Calculated properties

Task: estimate the r2SCAN+rVV10 result for barium bismuth aluminum sulfide (BaBiAlS4) [P21/m].
Answer: formation energy -1.35 eV/atom

Q: What does r2SCAN give for ScCu8Zn4 intermetallic [I4/mmm]?
A: The absorption of a small sphere in water (400 to 700 nm) is 19 μm²/μm³ and the absorption of a small sphere in water (700 to 1350 nm) is 2.6 μm²/μm³.